crystal & symmetry & system & method & average volume per atom [Å3/atom] \\
\hline
AlBaBr$_6$ & No. 225 & under 1.5 GPa pressure & PBEsol & 41.5 \\
In2AlGaS4 & No. 1 & - & PBEsol & 23.1 \\